Calculated properties

When Ga6N2P3As [P3m1] (biaxially strained by +3% in the (0001) plane) is calculated with DFT (PBEsol), the lowest zone-center optical phonon frequency (negative if imaginary) is 43.54 cm⁻¹.
We ran r2SCAN meta-GGA on Cu2HfSe3 [C2/m] and found that its lowest zone-center optical phonon frequency (negative if imaginary) is 42.46 cm⁻¹, its average lattice thermal conductivity at 300 K is 1.485 W m⁻¹ K⁻¹ and its mean phonon thermal conductivity κ_ph at 300 K, excluding phonon-isotope scattering is 1.488 W m⁻¹ K⁻¹.
We ran MACE-MPA-0 (machine-learned potential) on BaSrZr2O6 [Imm2] (constrained to the BaSrPb2O6 lattice) and found that its lowest zone-center optical phonon frequency (negative if imaginary) is -49.38 cm⁻¹.
When Au3NbSe2Te2 [Cmm2] is calculated with DFT (PBEsol), the lowest zone-center optical phonon frequency (negative if imaginary) is 36.50 cm⁻¹.
When WPdPt [Cmcm] is calculated with PET-MAD-S 1.6 (machine-learned potential), the lowest zone-center optical phonon frequency (negative if imaginary) is 76.37 cm⁻¹.
When BaSeWO6 [P3] is calculated with r2SCAN meta-GGA, the lowest zone-center optical phonon frequency (negative if imaginary) is 65.52 cm⁻¹, the average ε_∞ is 3.469, the n_avg (long-wavelength limit, mean over directions) is 1.863 and the birefringence (n_e − n_o) is -0.282.
When Cu2ZnGeTe4 [I-42m] (uniaxial strain ∥ [100]: -1.5%) is calculated with r2SCAN meta-GGA, the lowest zone-center optical phonon frequency (negative if imaginary) is 54.93 cm⁻¹.
When SrAg5 [P6/mmm] is calculated with r2SCAN meta-GGA, the lowest zone-center optical phonon frequency (negative if imaginary) is 49.83 cm⁻¹.
When NiPt [R-3m] is calculated with HSE06 hybrid DFT, the lowest zone-center optical phonon frequency (negative if imaginary) is 134.6 cm⁻¹.
We ran DFT-LDA on In2Se [P-3m1] (-1.5% biaxial strain in the (11-20) plane) and found that its lowest zone-center optical phonon frequency (negative if imaginary) is 90.59 cm⁻¹.
When Pb2AlNbO6 [Fm-3m] is calculated with DFT (PBEsol), the lowest zone-center optical phonon frequency (negative if imaginary) is 16.02 cm⁻¹, the average ε_∞ is 6.857, the n_avg (long-wavelength limit, mean over directions) is 2.619 and the birefringence (n_e − n_o) is 0.000.
When SiP [C2/m] (-1.5% uniaxial strain along [010]) is calculated with PET-MAD-S 1.6+D3(BJ) (machine-learned potential), the lowest zone-center optical phonon frequency (negative if imaginary) is 95.79 cm⁻¹.